First-principles data

Task: estimate the DFT-PBEsol result for SnHgLa4Mg2 (Pmmm, #47).
Answer: bulk modulus B_0 45 GPa

Q: What does DFT-HSE06 give for a (110) slab of Ni2PdFeMn2 (P4mm, #99) (5.8 Å film) (remark: doubtful: the cells may be in different spin or electronic states, so their differences needn't come from the stated change)?
A: The WF is 4.27 eV.

Q: What does MACE-MPA-0 (machine-learned potential) give for Mn2Fe2CoPd2Ni (Fmmm)?
A: The enthalpy of formation is 0.00 eV per atom.

Task: estimate the DFT-r2SCAN result for neutral antisite Ge on the Al sublattice (4-fold site) in Al4AgLaGe2 (R-3m, #166) (32-atom cell).
Answer: D(E) averaged from about 0.4 eV below to about 0.4 eV above E_F 0.276 states/eV per atom

Q: What does DFT-r2SCAN give for Au8In (I4/mmm)?
A: The volume per atom is 17.9 Å^3/atom.

Q: What does DFT-PBEsol give for Mo12AlTi (P2/m, #10)?
A: The D(E) averaged from about 0.4 eV below to about 0.4 eV above E_F is 0.618 states/eV per atom and the mixing energy relative to TiMo6 and AlMo6 in the R-3m structure is 0.958 meV atom⁻¹.

Q: What does DFT-r2SCAN give for Sc4AsTe3Se (Cm)?
A: The bulk modulus B_0 is 55 GPa.

Task: estimate the PET-OMat-S (machine-learned potential) result for Zn2Mg5Ca (Immm, #71) (remark: doubtful: it relaxed to a cell whose proportions differ from the given one's by over 8%).
Answer: Hill shear modulus 17.49 GPa, Young's modulus (Voigt–Reuss–Hill average) 44.81 GPa, highest phonon frequency at q = 0 for the cell used in the calculation 254.9 1/cm, VRH Poisson's ratio 0.281, polycrystalline longitudinal elastic wave velocity v_l 4.663 km/s and shear sound speed (polycrystalline) 2.574 km/s

Task: estimate the DFT-r2SCAN result for a (11-20) slab of Ni2BaGe (R-3m, #166) (8.2 Å film).
Answer: average nearest-neighbor distance ⟨d_NN⟩ 2.527 angstrom, film thickness (nucleus to nucleus) 7.319 angstrom and minimum interatomic distance 2.327 angstrom

Q: What does DFT-HSE06 give for a neutral Tl vacancy in TlGaO2 (Ima2) (32-atom cell)?
A: The calculated largest energy gap near the Fermi level is 3.076 eV and the calculated E_LUMO − E_HOMO is 0.000 eV.

Task: estimate the DFT-r2SCAN result for Nb substituting for Hf in Ba3Hf2ZrO9 (P-3m1) (1 in 6).
Answer: total spin moment m_s of the cell 1 Bohr magnetons and largest atomic spin magnetic moment 0.401 Bohr magnetons

Task: estimate the DFT-r2SCAN result for Ge substituting for V in AlVO4 (C2/m) (1 in 6).
Answer: total spin moment m_s of the cell 0.999 Bohr magnetons and largest atomic spin magnetic moment 0.655 Bohr magnetons

Q: What does DFT-r2SCAN give for Mg substituting for Sr in BaSr2Sc2O6 (I4/mmm) (1 in 6)?
A: The unit-cell parameter a is 4.073 angstrom, the cell length c is 20.75 angstrom and the change in average atomic volume is -0.819 %.

Q: What does DFT-PBEsol give for Co3TaSc2 (P4/mmm, #123)?
A: The magnetic moment is 0.23 Bohr magnetons per atom.

Task: estimate the DFT-HSE06 result for Zn2HgSe3 (Cc, #9).
Answer: calculated largest energy gap near the Fermi level 1.356 eV and calculated E_LUMO − E_HOMO 1.356 eV

Q: What does DFT-r2SCAN give for a (100) slab of BiBaS2F (P4/nmm, #129) (6.3 Å film)?
A: The electron affinity χ is 4.00 eV.

Q: What does DFT-PBEsol give for a thin (11-20)-oriented layer of Ti3MgO6 (about 8 Å thick (on the ordered crystal's own axes), with C for the outermost O)?
A: The ionization potential (IP) is 5.02 eV.

Task: estimate the DFT-r2SCAN result for an Al dopant on a Ga site (next to 4 Ga and 8 Ni) in Ga3Ni5 (Cmmm, #65) (1 in 12).
Answer: D(E) averaged from about 0.4 eV below to about 0.4 eV above E_F 0.451 states/eV per atom

Task: estimate the DFT-HSE06 result for a F dopant on a N site (next to 6 Nb) in Nb3ZrN4 (P-6m2, #187) (1 in 16).
Answer: D(E) averaged from about 0.4 eV below to about 0.4 eV above E_F 0.243 states/eV per atom

Q: What does rVV10 give for MnCr2O8 (P-3) (remark: without LO-TO splitting)?
A: The top zone-centre optical mode is 1009 1/cm.

Task: estimate the rVV10 result for a 2D form of Ga5In3Se4S4 (Pm, #6) (1 layer) (remark: doubtful).
Answer: electron affinity χ 4.56 eV

Task: estimate the DFT-HSE06 result for neutral antisite Mo on the Hf sublattice in Mo4HfSc (F-43m, #216) (24-atom cell, from the pure elements) (remark: doubtful: it includes the strain energy of another functional's geometry).
Answer: ΔE_f 1.13 eV

Q: What does DFT-PBEsol give for a thin (010)-oriented layer of Pt3CoFe2 (about 11 Å thick ({110} on the underlying tetragonal axes), with Mn for the outermost Fe)?
A: The WF is 4.93 eV.

Task: estimate the DFT-r2SCAN result for a (100) slab of NiCs2Br5 (I4mm, #107) (15.0 Å film).
Answer: largest atomic spin magnetic moment 0.925 Bohr magnetons